| formula | symmetry | case | functional | remark | result | observed |
|---|---|---|---|---|---|---|
| Zn(C2H5)(acac)(ads) on Ir(111) | - | acac: acetylacetonate | rev-vdW-DF2 | this method missed its lab check | adsorption energy (negative if bound) -2.56 eV; formation energy (against Zn(s), CH4(g), H2O(g) and H2(g)) 4.40 eV | - |
| hexagonal NiSb | - | - | r²SCAN | - | lattice constant a 3.932 Å; lattice constant c 5.117 Å | a = 3.942, c = 5.155 Å (NiAs type) |
| the first intermediate in the aqueous cleavage of the Si-O bond of Si(CH3)(OH)2-OSiH3 (a cluster model of a low-k organosilicate) by two HF | - | 3 further explicit waters, etchant at 1 mol/L, its parts already together, associative path; at this point: adduct | B3LYP-D4/C-PCM | - | Si-O distance (bond to the leaving group) 1.834 Å; Si-F distance (new bond) 1.742 Å; angle between the new bond and the bond to the leaving group 173 degrees | - |
| LaSi2 | I41/amd, No. 141 | silicon vacancy | r2SCAN + dilute-defect thermodynamics | this method missed its lab check on diffusion in compounds | effective (Arrhenius) formation energy at 300 °C (stoichiometric crystal) 0.75 eV; effective (Arrhenius) formation energy at 300 °C (0.2 at.% excess La) 0.00 eV; effective (Arrhenius) formation energy at 300 °C (0.2 at.% excess Si) 1.14 eV | - |
| the gas-phase ion-pair formation e⁻ + NEt3 → CH3CH2N(CH2)CH2CH3⁺ + CH3⁻ + e⁻ | - | parent molecule: triethylamine | r2SCAN-D4//ωB97X-D3(BJ) | not checked against measurements | thermochemical threshold energy at 0 K 8.52 eV | - |
| AlN(10-10) passivated with NH2 on Al and H on N, one on each top-layer atom | - | reaction N-H* + N-AlCl2* → (N)2AlCl* + HCl (later ligand exchange; following N-H* + AlCl3 → N-AlCl2* + HCl; the grafted Al is bonded to one N and two NH2 of the surface), A = 0.93 nm² per surface cell | ωB97M-V//r2SCAN+rVV10 | not checked against measurements; may be largely strain; other bonds change too | reaction energy (to the separated products) 3.19 eV; reaction energy (to the adsorbed products, before desorption) 1.66 eV; desorption energy of the gaseous product 1.53 eV | - |
| gaseous Hf(NH2)2(NMe2) | - | name: diamido(dimethylamido)hafnium | ωB97X-D3(BJ) | - | Hirshfeld charge on the Hf atom 0.55 e; Hirshfeld charge on each amido ligand -0.20 e; Hirshfeld charge on the dimethylamido ligand -0.15 e; Hirshfeld spin population on the Hf atom 0.93; Hirshfeld spin population on each amido ligand 0.02; Hirshfeld spin population on the dimethylamido ligand 0.03 | - |
| (001) face of bare monoclinic WO3 | - | ordered monolayer of the thiol C8H18S (R-SH → RS* + H*, R = octyl, H* on a surface anion) | optB88-vdW on rev-vdW-DF2 geometries | not checked against measurements; a small difference, which magnifies errors; at one density or more, protons moved, so the layer isn't quite the equation's product | reaction energy per added molecule (on going from 1.84 to 3.69 per nm², negative if favourable) -2.0 eV | - |
| amorphous SiO2 with 4.1 OH per nm² | - | (1-ethyl-1,4-cyclohexadiene)(ethylbenzene)ruthenium adsorbed on a full inhibitor layer of acetic acid (bound by AcOH + OH* → C2H3O2* + H2O; 3.4 per nm²), less one molecule per cell,, 1.45 nm² cell, gas at 10 Pa | transition-state theory on rev-vdW-DF2//r2SCAN+rVV10 | not checked against measurements; crowded by its periodic images; one patch of a glass that a learned potential made; the slab has a lower form; with estimated vibrations | log10 of the equilibrium fractional coverage by the intact molecule, ignoring reactions (250 °C) -8.9 | - |
| Ge(100)-(2×1):H with H–Ge–Ge–H dimers | - | Hf atom (in C9H24HfN3; bonded to 3 N, and to Ge of the surface) of the adsorbed product of the step Ge-H* + Hf(NEtMe)4 → Ge-Hf(NEtMe)3* + HNEtMe, θ = 0.78 nm⁻² | r2SCAN+rVV10 | the product may have lower forms | shortest bond length Hf-N 2.00 Å; longest bond length Hf-N 2.01 Å; bond length Hf-Ge (to the surface) 2.79 Å; height above the adsorbate-free surface's top heavy atom 2.8 Å | - |
| Si | - | monovacancy, lowest-energy structure taken separately for each charge | HSE06 | the spin is unsure; a charge isn't stable at this strain | transition level above the valence band top at a hydrostatic volume change of -1.5% (+1/0) -0.014 eV; transition level above the valence band top at -1% strain under uniaxial stress along [110] in the most favourable orientation (+1/0) -0.030 eV | - |
| gaseous AlCl3 | - | name: aluminium trichloride | PBE0-D3(BJ)//ωB97X-D3(BJ) | - | vertical ionization energy 11.42 eV; adiabatic ionization energy 11.20 eV | - |
| wurtzite Al0.67Sc0.33N alloyed with B at 4.17% of the cation sites | - | fully relaxed Al30Sc16B2N48 supercell, one special quasi-random structure | PBEsol | - | longitudinal sound speed along c at open circuit 8.53 km/s | - |
| RuSi | Pm-3m, No. 221 | (100) face, outer planes as cut: Si/Ru/Si/Ru at depths of 0.0/1.5/2.9/4.4 Å | optB88-vdW//rev-vdW-DF2 | not checked against measurements | work function 5.50 eV | - |
| m-Hf0.5Zr0.5O2 (space group P21/c) with substitutional Ga at 3.12% and Sc at 3.12% of cation sites plus charge-compensating vacancies at 1.56% of O sites | - | fully relaxed Hf15Zr15GaScO63 supercell, one special quasi-random structure | r²SCAN | not checked against measurements | energy relative to the polar Pca21 phase -53.7 meV per formula unit | - |
| Mo monomer on Cu(111) with a quarter of the first-layer atoms replaced by Ge | - | - | r2SCAN+rVV10 | not checked against measurements; the added element's arrangement is assumed | hopping diffusion barrier in the easiest direction 0.069 eV | - |
| gas-phase ion-pair formation e⁻ + SiMeF3 → SiMeF2⁺ + F⁻ + e⁻ | - | - | r2SCAN-D4//ωB97X-D3(BJ) | not checked against measurements | thermochemical threshold energy at 0 K 11.38 eV | - |
| aqueous-phase scission of the silicon–tin bond in SiH2(OH)-SnH3 (a molecular model for SiGeSn) by HF | - | with 3 extra explicit water molecules and 1 M etchant, via a direct route with no adduct, other than the lowest route identified | ωB97M-V/SMD//B3LYP-D4 | this method missed its lab check | Gibbs energy barrier at 25 °C (largest rise from the reactants or any minimum reached first) 60.5 kJ/mol | - |
| wurtzite AlN alloyed with Sc at 12.5% of the cation sites | - | fully relaxed, single Al42Sc6N48 SQS, single domain | r²SCAN | - | piezoelectric constant e33 1.78 C/m²; piezoelectric constant e31 -0.63 C/m²; piezoelectric constant e15 -0.28 C/m²; piezoelectric constant e31,f of a clamped film -1.32 C/m² | - |
| the reaction AlCpCl* → AlCl* + (Cp)* on Al/Ni-terminated NiAl(110) | - | - | optB88-vdW//rev-vdW-DF2 | the same calculation in rev-vdW-DF2 missed its lab check | activation barrier from the adsorbed reactant 0.53 eV | - |
| Ru | P63/mmc, No. 194 | (10-12) face, unreconstructed stepped surface, (10-11) terraces with closely spaced top two planes, PBEsol minimum-energy edge termination with 7-fold coordinated Ru as its least coordinated atom | RPBE on rescaled PBEsol geometries | not checked against measurements | work function 4.41 eV | Ru (hexagonal close packed, P63/mmc): work function 4.71 eV |
| Au6Ga3Sr2 | R-3c, No. 167 | geometry optimized at the r²SCAN level | r2SCAN + Boltzmann transport with a constant mean free path | not checked against measurements | transverse orbital magnetoresistance Δρ/ρ (averaged over three axes, with field times mean free path at 100 T nm) 5.0 %; transverse orbital magnetoresistance Δρ/ρ (averaged over three axes, with field times mean free path at 1000 T nm) 98 %; longitudinal orbital magnetoresistance Δρ/ρ (averaged over three axes, with field times mean free path at 100 T nm) 2.8 %; longitudinal orbital magnetoresistance Δρ/ρ (averaged over three axes, with field times mean free path at 1000 T nm) 37 % | - |
| a-InGaZnO (In:Ga:Zn = 1:1:4) | - | Zn atom (bonded to 4 O; 2.15 Å from the defect) at an O vacancy (charge +2; the missing O was bonded to 1 In, 1 Ga and 2 Zn; nearest metals Ga at 2.0 Å, Zn at 2.1 Å, Zn at 2.6 Å, In at 2.7 Å and Zn at 3.2 Å) | r²SCAN | not checked against measurements; a learned potential made the glass; includes a lasting rearrangement of the glass; without the cell's charged background, about 0.2 eV higher per unit of positive charge; with the core hole its sign may differ | initial-state Zn 1s binding-energy shift (relative to its element's mean in the defect-free film) 0.74 eV; initial-state Zn 1s binding-energy shift (relative to the same atom without the defect) 0.48 eV | - |
| a-InGaZnO (In:Ga:Zn = 2:1:1) | - | Zn atom (bonded to 5 O; 3.15 Å from the defect) at an O vacancy (charge +2; the missing O was bonded to 3 In and 1 Zn; nearest metals In at 2.1 Å, In at 2.4 Å, Zn at 2.5 Å, In at 2.8 Å and Zn at 3.1 Å) | LAK on r2SCAN geometries | such values missed their lab check; a learned potential made the glass; includes a lasting rearrangement of the glass; the sign means little, as η is near 1 | quadrupole coupling C_Q of ⁶⁷Zn 23.3 MHz | - |
| gaseous SeI2 | - | name: selenium diiodide | r2SCAN-D4//ωB97X-D3(BJ) | not checked against measurements | vertical ionization energy 8.25 eV; adiabatic ionization energy 8.27 eV; adiabatic electron affinity 2.69 eV | - |
| H interstitial in amorphous InGaZnO4 (cooling rate 3 K/ps) | - | - | HISS | a learned potential made the glass; not checked against measurements; only 11 of 32 sites gave a value; in r2SCAN it would probably ionise first at some sites; a larger cell would probably lower r2SCAN's barrier at most sites | standard deviation over sites of the lowest single-hop barrier (charge -1, from H on metal to a hydroxyl) 0.51 eV | - |
| reactant complex of the gas-phase reaction MoH2Cp2 + Si(OSiH3)3 → MoHCp2 + SiH(OSiH3)3 | - | doublet; second reactant: a molecular model of an E′ centre, which is a threefold Si with an unpaired electron; surface modeled: silica | ωB97X-D3(BJ) | - | Mo-H distance (bond that the reaction breaks) 1.68 Å; Mo-H Mayer bond order (bond that the reaction breaks) 0.70; Si-H distance (bond that the reaction forms) 1.92 Å; Si-H Mayer bond order (bond that the reaction forms) 0.23 | - |
| CoH(PF3)2* dissociation into CoH(PF3)* and PF3* on the Al/Co-terminated CoAl(110) surface | - | - | RPBE//rev-vdW-DF2 | this method puts whole depositions too far uphill; a ligand is bound by another atom than usual; the program warned about an electronic state | reaction energy (each species adsorbed separately) -0.50 eV | - |
| substoichiometric polar Pca2_1 ZrO2 with uncompensated oxygen vacancies occupying 1.56% of the O sublattice | - | (111) layer strained -2% along both in-plane axes, Zr32O63 cell, single ferroelectric domain, long axis labeled 1, polarized along axis 3 relative to the fluorite structure | PBEsol | not checked against measurements | elastic constant C44 84 GPa; elastic constant C55 94 GPa; elastic constant C66 131 GPa | - |
| interstitial H in amorphous In-Ga-Sn oxide (In:Ga:Sn = 4:1:1) | - | charge -1, as a hydroxyl whose O is bonded to Ga at 2.01 Å, Sn at 2.21 Å, In at 2.39 Å, with the next O 1.42 Å from H | r²SCAN | a learned potential made the glass; this method's wavenumbers just missed their lab check | harmonic O-H stretch wavenumber 2459 cm-1; O-H bond length 1.030 Å; Bader charge of H 0.63 e | - |
| pristine RuAl(110) | - | C atom (bonded to 3 H and Al) of intact adsorbed AlMe2(OiPr), θ = 1.00 nm⁻² | r2SCAN ΔSCF on r2SCAN+rVV10 geometries | its lab check passed, but had no case like this; at best metastable, as a reacted form is lower | core-level C 1s binding energy (from the Fermi level, calibrated to one measured line) 283.44 eV | - |
| CdSe | F-43m | extrinsic stacking fault on (111) | r²SCAN | - | expansion normal to the fault 0.003 Å; step in an electron's potential energy across the fault (going towards the cation face) 0.054 eV | - |